First-principles data

Zr2NbAu (P4/mmm) was studied in r2SCAN-L, where its formation energy from the elements equals -0.3 eV per atom. ScLiO2 (R-3m) was studied in HSE06, where its calculated band gap equals 5.2 eV. YZrTi2P2 (I4mm) was studied in r2SCAN, where its volume per atom equals 18 Å^3/atom. Within LAK, InGeSb2 (R-3m) is found to have a formation energy from the elements of 0.2 eV per atom. When NbN (phase not stated) is measured, the resistivity is 60 μΩ cm (300 K, prepared by powder nitridation). Within PBEsol, WC-type NbN (P-6m2) (remark: doubtful) is found to have an electron-phonon resistivity at 300 K of 31 μΩ·cm. Within WC, Ba2SF2 (P-3m1) is found to have a conduction-band effective mass of 0.78 m_e. Within PBEsol, MgZn4S3Se2 (R3m) (uniaxial strain ε = +2.4% along [1-100]) (remark: without LO-TO splitting) is found to have a highest optical phonon frequency at Γ of 375 cm-1. V2Al3 (C2/m) (uniaxial strain ε = +1% along [001]) was studied in PBEsol (remark: without LO-TO splitting), where its highest optical phonon frequency at Γ equals 366 cm-1. Experiment gives W3Ir (phase not stated) a band gap of 0 eV (a metal, no gap). Within r2SCAN+SOC, W3Ir (Pm-3n) is found to have a calculated band gap of 0.0 eV. Within HISS, K2AlH5 (P4/mmm) is found to have a calculated direct gap Eg,dir of 4.223 eV. Within r2SCAN, Rb4PdPtH4 (Cmmm) is found to have a volume per atom of 23 Å^3/atom. Pb4STe3 (C2/m) (-1.5% uniaxial strain along [010]) was studied in r2SCAN (remark: without LO-TO splitting), where its highest optical phonon frequency at Γ equals 158 cm-1.